First-principles data

prereaction complex for the ligand exchange MoH2(O)Cl2(g) + AlH3(g) → MoH3(O)Cl(g) + AlH2Cl(g), singlet / ωB97X-D3(BJ) / Mo-Cl internuclear distance for the bond broken in going from reactants to products 2.27 Å / Mayer bond order (MBO) of the Mo–Cl bond cleaved during the reaction 1.10 / Al-H internuclear distance for the bond broken in going from reactants to products 1.77 Å / Mayer bond order (MBO) of the Al–H bond cleaved during the reaction 0.38 / Mo–H distance (bond formed in the reaction) 1.81 Å / molybdenum-hydrogen bond order from Mayer analysis for the bond that the reaction forms 0.55